DFT results

Task: estimate the MACE-MPA-0 (machine-learned potential) result for PbPN₃ [Amm2].
Answer: formation energy 0.4 eV/atom

Task: estimate the DFT (r2SCAN) result for PbCd₄Te₅ [C2/m].
Answer: formation energy -0.4 eV/atom

Task: estimate the DFT-PBEsol result for SnSi₃O₈ [R3m] (remark: doubtful: it includes the strain energy of another functional's geometry).
Answer: formation energy -2.4 eV/atom

Task: estimate the PET-MAD-S 1.6 (machine-learned potential) result for Nb3AsP2 [Cm] (Cm order with 42% unlike pairs).
Answer: formation energy -1.0 eV/atom

Task: estimate the DFT-PBEsol result for Al₄TiC₄ [P3̄m1] (remark: doubtful: it includes the strain energy of another functional's geometry).
Answer: formation energy -0.2 eV/atom

Q: What does PBE+rVV10L give for MoSeTe [P-3m1]?
A: The formation energy is -0.4 eV/atom.

Q: What does DFT-PBEsol give for La₃ScO₆ [P3m1] (remark: doubtful: it includes the strain energy of another functional's geometry)?
A: The formation energy is -3.4 eV/atom.

Task: estimate the PBE+D4 result for InBiOTe [P4/nmm].
Answer: formation energy -0.6 eV/atom

Task: estimate the DFT-PBE result for CaZrCo₅Ni₅ [Cmm2] (remark: doubtful: it includes the strain energy of another functional's geometry).
Answer: formation energy 0.0 eV/atom

Task: estimate the DFT-PBEsol result for YScGaN₃ [I4mm].
Answer: formation energy -1.3 eV/atom

Q: What does PET-OMat-S (machine-learned potential) give for GeSi₂C₃ [P3m1]?
A: The formation energy is 0.0 eV/atom.

Q: What does DFT-PBE give for Mo₂Ag₂Cu [I4mm]?
A: The formation energy is 0.4 eV/atom.